Compound; Case; Functional; Remark; Adsorption energy (negative if bound) [eV]
Mo(NtBu)2(NMe2)2 adsorbed on amorphous SiO2 with 4.1 F per nm²; coverage 0.69 per nm², intact; rev-vdW-DF2//r²SCAN+rVV10; "not checked against measurements; one small patch, and a learned potential made the glass; the surface is metastable, as it has a lower form"; -0.78
fluorinated α-Al₂O₃(0001) (15.3 bridging F/nm²) with adsorbed GeCl₄; coverage 0.73 per nm², intact; r²SCAN+rVV10; not checked against measurements; -0.34
(3-aminopropyl)triethoxysilane adsorbed on Si(100)-(2×1), with one Cl on each dimer atom; coverage 0.42 per nm², intact; rev-vdW-DF2//r²SCAN+rVV10; not checked against measurements; -0.86
CF₂ on fluorinated monoclinic HfO₂(1̄11) with 18.3 F/nm²; coverage 0.76 per nm², intact; rev-vdW-DF2//r²SCAN+rVV10; "not checked against measurements; the surface is metastable, as it has a lower form"; -0.79